Within DD-r²SCANH, MnAlF5 [Immm] (+0.8% biaxial strain in the (100) plane) is found to have a calculated energy band gap of 9.65 eV. Within hybrid DFT (HSE06), LiTaN2 [I-42d, tetragonal] is found to have a calculated minimum direct energy gap of 3.496 eV. In2Ga2P3As [Fmm2] was studied in hybrid DFT (HSE06), where its average volume per atom equals 23.6 Å3/atom. Within r²SCAN+rVV10, Sc4Al3GaO12 [P-1, triclinic] is found to have an average volume per atom of 9.4 Å3/atom. Within hybrid DFT (HSE06), Zr3Mo [P4/nmm, tetragonal] is found to have a formation enthalpy of 0.08 eV/atom. Within DFT-PBEsol, ZrNbTiN3 [P-3m1, trigonal] is found to have a lowest Γ-point phonon frequency excluding acoustic modes (imaginary reported as negative) of 82.67 1/cm. Within DFT-PBEsol, KBeAs [P-6m2] is found to have a Debye temperature Θ_D from the average sound velocity of 375.0 K. Within rev-vdW-DF2, SrLiAuGeS2Se2 [P1, triclinic] is found to have a directionally averaged hole effective mass (harmonic mean) of 0.448 m_e.